First-principles data

hydroxylated m-HfO₂(1̄11) (2.3 terminal OH/nm², 2.3 bridging OH/nm²), reaction Ru(tmm)(CO)3 → RuC7H6O3* (in which the surface's O-H bond parts; Ru(tmm)(CO)3 = tricarbonyl(trimethylenemethane)ruthenium), at a gas pressure of 10 Pa, in a 1.31 nm² simulation cell by transition-state theory on rev-vdW-DF2//r2SCAN+rVV10 (remark: this method missed its lab check on sticking probabilities; the product can fall back, so it assumes a further step that takes 1 s) => log10 of the net rate per site in s⁻¹, ignoring competing reactions (150 °C) -9.0, log10 of the net rate per site in s⁻¹, ignoring competing reactions (250 °C) -10.2, log10 of the net rate per site in s⁻¹, ignoring competing reactions (350 °C) -11.0, log10 of the net rate per site in s⁻¹, ignoring competing reactions (450 °C) -11.5